Calculated properties

lone cesium atom on a free-standing one-layer h-BN membrane with a 21.8° pentagon/heptagon tilt grain boundary of the B-B bonded type, where it lands from above, in a periodic sheet of 96 atoms
functional: HSE06+rVV10 on r2SCAN+rVV10 geometries
remark: the cell has a second, opposite boundary
highest filled level relative to the vacuum (on the atom's side): -2.00 eV
lowest empty level relative to the vacuum (on the atom's side): -1.30 eV